[r2SCAN meta-GGA] Mn2HgGe [Pmmm] (remark: doubtful: it includes the strain energy of another functional's geometry): formation enthalpy = 0.1 eV atom⁻¹
[DFT (PBE)] ClK: formation enthalpy = -2.0 eV atom⁻¹; vs experiment: formation enthalpy -437 kJ/mol (298 K)